Computed values

- silicon nitride wet-etch step in which water, aided by H₃PO₄, cleaves the Si-N bond of the model cluster SiF₃-NHSiH₃ in aqueous solution, 3 further explicit waters, etchant at 1 mol/L, associative path: ωB97M-V/C-PCM//B3LYP-D4 (remark: this method missed its lab check; no saddle was found, so a constrained structure stands in for it) relative Gibbs energy of TS1 (Si-O formation, 25 °C, separated reactants taken as zero) 29.6 kJ/mol, Gibbs free energy of TS6 (Si-N bond cleavage) relative to the separated reactants at 25 °C 5.0 kJ/mol